r2SCAN meta-GGA predicts that Sc2Te3 (scandium(III) telluride) (R-3, No. 148) has a hole mass (harmonic mean over directions) of 0.219 m_e, a shear modulus (Hill average) of 26.61 GPa, a Young's modulus (Hill average) of 65.19 GPa, an elastic constant C11 of 74.40 GPa, an elastic constant C12 of 20.80 GPa and an elastic constant C13 of 23.86 GPa.

TM gives Co3Pd (I4/mmm, No. 139) (remark: doubtful: it includes the strain energy of another functional's geometry) a formation energy of 0.07 eV/atom.

r2SCAN+D3(BJ) predicts that ZrHf2Se5S (Cm, No. 8) has a mean distance from Se to its 3 nearest neighbours of 2.671 Å and a mean distance from S to its 3 nearest neighbours of 2.543 Å.

HSE06 hybrid DFT predicts that substitutional As on the S site (As_S) (site 2 of 3) in Cd4S3Te (R3m, No. 160) (1 in 12) (remark: doubtful) has a calculated widest gap near the Fermi level of 0.944 eV, a net spin moment of the cell of 0.000 μB and a largest spin moment on one atom of 0.000 μB.

HSE06+D3(BJ) gives a 2D form of Ga6Te3SeS2 (Cm, No. 8) (2 layers) a calculated smallest direct gap of 2.249 eV.

DFT (PBEsol) gives Zr2NbBi (P4/mmm, No. 123) a bulk modulus of 120 GPa.

r2SCAN meta-GGA gives ScAg8(110) (I4/mmm, No. 139) (6.1 Å film) a surface energy of 0.93 J/m2.

MACE-MPA-0 (machine-learned potential) gives Ba2Zn2Al(010) (C2/m, No. 12) (9.9 Å film) a surface energy of 0.45 J/m2.